MACE-MPA-0 (machine-learned potential) gives rhombohedral Ag2NiRu (R3m) a C44 of 31.32 GPa, a ν (Hill average) of 0.339, a longitudinal sound velocity vl (polycrystalline) of 4.357 km s⁻¹, a transverse wave speed cT in a polycrystalline solid of 2.151 km s⁻¹ and a Debye temperature ΘD from the average sound velocity of 290.6 K.

PBE+U gives trigonal FeLiCs2F6 (P-3m1) a C44 of 4.47 GPa and a largest on-site spin moment of 4.268 Bohr magnetons.